Computed values

| Formula | System | Theory | Remark | DOS at EF [states/(eV atom)] |
|---|---|---|---|---|
| structurally amorphous Ru45W30N25 | liquid-quenched | LDA on PBEsol geometries | a learned potential made the glass | 0.65 |